DFT results

Q: What does r²SCAN+rVV10 give for rock-salt lead selenide (space group Fm-3m)?
A: The ΔEf is -0.67 eV per atom.
In the lab, it shows a formation enthalpy of -25.1 kcal/mol (298 K, hot-zone calorimetry).

Q: What does DFT (r2SCAN) give for the (210) surface of Ti3BN (space group P21/m)?
A: The specific surface energy is 2.23 J/m².